crystal	case	method	remark	area-specific resistance [fΩ m²]
fcc rhodium(111) electrodes sandwiching roughly 10 Å of melt-quenched Ti2ON	mean of 3 small samples, listed from the bottom up, close-packed rows parallel, the two leads aligned	r2SCAN + Landauer transport	this method missed its lab check on sharp joins of pure metals; a learned potential made the glass	6.88